DFT results

- Na2PuF8 (#139): r2SCAN formation energy from the elements -2.98 eV/atom
- Ca5Ag4Ga (P4/mmm): r2SCAN formation energy from the elements -0.32 eV/atom